| Crystal | System | Method | Remark | Result |
|---|---|---|---|---|
| an Al vacancy near the interface of Al2O3 on Al0.25Ga0.75N(0001) | 0.8 Å into the Al0.25Ga0.75N from interface 1, the Ga face, (0001), of Al0.25Ga0.75N against Al2O3, at a site bonded to 3 N + 1 O | TASK | one site in one model; the same calculation in HSE06 missed its lab check | transition level above valence band of Al0.25Ga0.75N (-1/-2) 1.30 eV; transition level above valence band of Al0.25Ga0.75N (-2/-3) 1.88 eV |
| an N dangling bond (backed by two Al and one Ga) with added F near the interface of Si3N4 on the polar faces of Al0.25Ga0.75N | 1.0 Å into the Al0.25Ga0.75N from interface 2, the N face, (000-1), of Al0.25Ga0.75N against Si3N4 | TASK | one site in one model; a lower structure may be missing; the passivant doesn't stay bonded at the defect; the defect moves or rebonds away from this site; its depth differs with its charge; the same calculation in HSE06 missed its lab check | transition level above valence band of Al0.25Ga0.75N (-1/-2) 1.58 eV |